r2SCAN+rVV10 with PBEsol's Born charges and ε∞ gives TiO$_2$ in the rutile structure with Al on 1 of the Ti sites and F on 1 of the O sites in 8 formula units (lowest-energy configuration found, (001) film under -2% biaxial strain, space group Cm, ideal rutile axes with a ≤ b, single domain at 0 K and constant strain) (remark: this method missed its lab check; r2SCAN+rVV10 missed a lab check of how strain shifts anatase's soft mode; undoped rutile TiO2 comes out much too soft) a polarisation response to a 1 MV/cm field normal to the film, in the more polarisable sense of 8.61 μC/cm² and an out-of-plane W$_{st}$ at 1 MV/cm (softer field polarity) of 4.25 J/cm³.
PBEsol predicts that Zr-substituted perovskite SrTiO$_3$ (1 Zr on Ti sites per 4 formula units) (epitaxial (110) film, 0% misfit strain, single-domain P1 phase, pseudocubic frame with a ≤ b, at 0 K and constant strain) (remark: the same calculation in r2SCAN+rVV10 missed its lab check; for one orientation of the dopants; seems to include a switch that may be irreversible; the cell is polar, so this may be a frozen ferroelectric's response; r2SCAN+rVV10 missed a lab check of how strain shifts anatase's soft mode; omits the quantum motion that keeps real SrTiO3 non-polar) has a polarisation response to a 1 MV/cm field normal to the film, in the more polarisable sense of 38.27 μC/cm² and an out-of-plane W$_{st}$ at 1 MV/cm (softer field polarity) of 10.41 J/cm³.
LDA predicts that rock-salt MgO with 2 Be for Mg in 16 formula units (one quasi-random cell, (001) film clamped to the lattice of NbN, space group P1, pseudocubic axes a ≤ b, single domain at 0 K and fixed strain) (remark: not checked against measurements; r2SCAN+rVV10 missed a lab check of how strain shifts anatase's soft mode; r2SCAN+rVV10 misses the rise in permittivity seen in real (Be,Mg)O films) has a polarisation response to a 1 MV/cm field normal to the film, in the more polarisable sense of 0.60 μC/cm² and an out-of-plane W$_{st}$ at 1 MV/cm (softer field polarity) of 0.30 J/cm³.
r2SCAN+rVV10 with PBEsol's Born charges and ε∞ gives perovskite SrTiO3 with 1 La for Sr and 1 Al for Ti in 4 formula units (lowest arrangement found, (111) film at +2% biaxial strain, space group P1, pseudocubic axes a ≤ b ≤ c, single domain at 0 K and fixed strain) (remark: this method missed its lab check; functionals disagree on how polar it is; for one orientation of the dopants; seems to include a switch that may be irreversible; the cell is polar, so this may be a frozen ferroelectric's response; r2SCAN+rVV10 missed a lab check of how strain shifts anatase's soft mode; omits the quantum motion that keeps real SrTiO3 non-polar) a polarisation response to a 1 MV/cm field normal to the film, in the more polarisable sense of 14.28 μC/cm² and an out-of-plane W$_{st}$ at 1 MV/cm (softer field polarity) of 5.50 J/cm³.